Calculations on K2PdTe2 (space group #71) with r2SCAN meta-GGA yield a volumetric mass density of 4.46 g/cm^3, a decomposition energy ΔE_d (compound minus competing phases) of -32 meV/atom and a cohesive energy of 3.02 eV/atom. Calculations on CsTaWO6 (space group Imma) with r2SCAN meta-GGA yield a volumetric mass density of 7.03 g/cm^3 and a cohesive energy of 6.46 eV/atom. Calculations on Na2ZnH4 (space group #63) with r2SCAN meta-GGA yield a volumetric mass density of 2.17 g/cm^3, a decomposition energy ΔE_d (compound minus competing phases) of -24 meV/atom and a cohesive energy of 2.08 eV/atom. With GGA-PBE, we obtain for Gd2BiO3Cl3 (space group #59) a volumetric mass density of 5.75 g/cm^3, a decomposition energy ΔE_d (compound minus competing phases) of 1 meV/atom and a cohesive energy of 5.09 eV/atom.